Computed values

crystal  symmetry  case  functional  remark  result
α-AlF3  R-3c  vanadium (V, which isn't a vacancy) on Al's site  DD-RSH-CAM  less sure for a partly filled d or f shell; the host's gap may be too wide; this method missed its lab check  transition level above valence band (+1/0) 5.47 eV; transition level below conduction band (+1/0) 10.06 eV; transition level above valence band (0/-1) 10.48 eV; transition level below conduction band (0/-1) 5.05 eV
Si2CN4  Aea2, No. 41  indium-on-carbon substitution  HSE06  a charge may not be stable; the host's gap may be too narrow; not checked against measurements  transition level above valence band (+1/0) 1.55 eV; transition level below conduction band (+1/0) 4.23 eV; transition level above valence band (0/-1) 1.61 eV; transition level below conduction band (0/-1) 4.17 eV
Mg3CdTe4  P-43m, No. 215  interstitial carbon, ordered alloy  r2SCAN+rVV10 with HSE06 band edges  a lower state may be missing; spin-orbit coupling matters here, and is left out; the host's gap may be too narrow  transition level above valence band (+1/0) 0.79 eV; transition level below conduction band (+1/0) 1.96 eV; transition level above valence band (0/-1) 1.98 eV; transition level below conduction band (0/-1) 0.77 eV
rutile TiO2  -  osmium-on-titanium substitution, overall spin moment 3 μB when the defect charge is +1, 2 μB when it is 0  HSE06  depends on the cell's size  transition level above valence band (+1/0) 2.33 eV; transition level below conduction band (+1/0) 1.09 eV